First-principles data

DFT (r2SCAN) gives Y₂MnNi₃Ga₄ (space group P4̄m2) a largest on-site spin moment (sphere-integrated) of 3.66 Bohr magnetons. r2SCAN+rVV10 gives CsGdZnPo3 (space group Cmcm) a largest on-site spin moment (sphere-integrated) of 7.04 Bohr magnetons and an energy by which the best altermagnetic configuration is favored over the best non-altermagnetic one of -1.0 meV per magnetic atom. DFT (r2SCAN) predicts that ScZr₂Cu₃ (space group P4/mmm) has a largest on-site spin moment (sphere-integrated) of 0.39 Bohr magnetons. r2SCAN+U gives LiAc₃Mn₂O₉ (space group P3̄m1) a largest on-site spin moment (sphere-integrated) of 2.51 Bohr magnetons.